S at the asymmetric 52.2° grain boundary (3 -4 0)/(2 -11 10) (Σ75) in bcc W, lowest arrangement found, 2.66 solute atoms per nm² | PBEsol + Landauer transport (remark: the same calculation in r2SCAN missed its lab check on pure metals' clean boundaries) | excess specific resistance relative to the clean boundary: 0.22 fΩ m² | RA: 1.69 fΩ m² | electron reflection coefficient R (mean), (3 4̄ 0) side incidence: 59.9 % | electron reflection coefficient R (mean), (2 1̄1 10) side incidence: 60.5 % | specific Landauer conductance (per unit area): 0.3554 ×10¹⁵ S/m²
carbon at a Σ5 coincidence-site-lattice symmetric tilt boundary in fcc Cu, (210) plane and [001] tilt axis, interstitial occupancy, solute areal density of 3.5×10¹⁴ cm⁻² | PBEsol + Landauer transport (remark: the same calculation in r2SCAN missed its lab check on pure metals' clean boundaries) | excess specific resistance relative to the clean boundary: 0.26 fΩ m² | RA: 0.400 fΩ m² | R̄: 31.7 % | specific Landauer conductance (per unit area): 0.7920 ×10¹⁵ S/m²
N at the Σ5 (310)[001] symmetric tilt grain boundary in fcc Ir, interstitial, 1.07 solute atoms per nm² | LAK + Landauer transport (remark: the same calculation in r2SCAN missed its lab check on pure metals' clean boundaries; may not be converged) | excess specific resistance relative to the clean boundary: 0.006 fΩ m² | RA: 0.826 fΩ m² | R̄: 62.4 % | specific Landauer conductance (per unit area): 0.7561 ×10¹⁵ S/m²
interstitial O at the asymmetric 61.9° grain boundary (1 -5 5)/(-7 -1 1) (Σ17) in bcc Mo, site ranked 26 of 60 from the most stable by a learned potential, 0.71 solute atoms per nm² | PBEsol + Landauer transport (remark: the same calculation in r2SCAN missed its lab check on pure metals' clean boundaries) | excess specific resistance relative to the clean boundary: 0.071 fΩ m² | RA: 0.970 fΩ m² | electron reflection coefficient R (mean), (1 5̄ 5) side incidence: 53.5 % | electron reflection coefficient R (mean), (7̄ 1̄ 1) side incidence: 55.8 % | specific Landauer conductance (per unit area): 0.5636 ×10¹⁵ S/m²
substitutional Cl (Ni site) at the (111) twin boundary of NiSi in the MnP structure, with 2.63 solute atoms per square nanometre | r2SCAN + Landauer transport (remark: this method missed its lab check on pure metals' clean boundaries; may not be converged) | excess specific resistance relative to the clean boundary: 0.41 fΩ m² | RA: 1.96 fΩ m² | R̄: 54.6 % | specific Landauer conductance (per unit area): 0.2781 ×10¹⁵ S/m²
interstitial C at the Σ5 (210)[001] symmetric tilt grain boundary in CsCl-type RuAl, 2.51 solute atoms per nm² | LAK + Landauer transport (remark: the same calculation in r2SCAN missed its lab check on pure metals' clean boundaries; may not be converged) | excess specific resistance relative to the clean boundary: 0.2 fΩ m² | RA: 2.15 fΩ m² | R̄: 74.1 % | specific Landauer conductance (per unit area): 0.3447 ×10¹⁵ S/m²
CsCl-type NiAl bicrystal with Sn-for-Ni substitution at its Σ5 (310)[001] symmetric tilt boundary, with 1.29 solute atoms per square nanometre | LAK + Landauer transport (remark: the same calculation in r2SCAN missed its lab check on pure metals' clean boundaries; may not be converged) | excess specific resistance relative to the clean boundary: 0.1 fΩ m² | RA: 0.695 fΩ m² | R̄: 40.9 % | specific Landauer conductance (per unit area): 0.5891 ×10¹⁵ S/m²
interstitial H at the Σ11 (113)[1-10] symmetric tilt grain boundary in fluorite CoSi2, with 2.13 solute atoms per square nanometre | PBEsol + Landauer transport (remark: the same calculation in r2SCAN missed its lab check on pure metals' clean boundaries) | excess specific resistance relative to the clean boundary: 0.42 fΩ m² | RA: 2.27 fΩ m² | R̄: 64.8 % | specific Landauer conductance (per unit area): 0.2852 ×10¹⁵ S/m²
Mn-doped Σ5 (001) twist grain boundary of fcc Rh, taking the place of rhodium atoms, 2.77 solute atoms per square nanometre | r2SCAN + Landauer transport (remark: this method missed its lab check on pure metals' clean boundaries; what a magnetic solute adds depends strongly on the functional; may not be converged) | excess specific resistance relative to the clean boundary: 0.103 fΩ m² | RA: 0.501 fΩ m² | R̄: 54.4 % | specific Landauer conductance (per unit area): 1.085 ×10¹⁵ S/m²
Cu at the (10-11)[1-210] symmetric tilt grain boundary in hcp Ru, substituting for Ru, 7.6 solute atoms per nm² | LAK + Landauer transport (remark: the same calculation in r2SCAN missed its lab check on pure metals' clean boundaries; may not be converged) | excess specific resistance relative to the clean boundary: 0.122 fΩ m² | RA: 0.410 fΩ m² | R̄: 40.0 % | specific Landauer conductance (per unit area): 0.9756 ×10¹⁵ S/m²
S substituted for Ti at the (131) twin boundary in TiSi₂ (C54 structure), coverage of 2.74 solute atoms per nm², with c the longest axis and a the shortest | r2SCAN + Landauer transport (remark: this method missed its lab check on pure metals' clean boundaries; the solute changed the boundary's structure; may not be converged) | excess specific resistance relative to the clean boundary: 0.17 fΩ m² | RA: 2.11 fΩ m² | R̄: 56.8 % | specific Landauer conductance (per unit area): 0.2693 ×10¹⁵ S/m²